* L10 MnIr (P4/mmm): r²SCAN maximum spin moment within an atomic sphere 3.42 Bohr magnetons
* V4Cr3 (R-3m, rhombohedral): r²SCAN maximum spin moment within an atomic sphere 1.75 Bohr magnetons
* Sc3CoRh2 (P-3m1, trigonal): r²SCAN maximum spin moment within an atomic sphere 1.34 Bohr magnetons
* GaRh3O6 (P2/m, monoclinic): r²SCAN maximum spin moment within an atomic sphere 0.28 Bohr magnetons